HSE06+D3(BJ) run on Lu₃H₃I₂ClBr₃ (Cm, #8) finished: E_form = -1.8 eV atom⁻¹
vdW-DF3-opt1 run on CaMg2P2 (P-3m1) finished: E_form = -1.0 eV atom⁻¹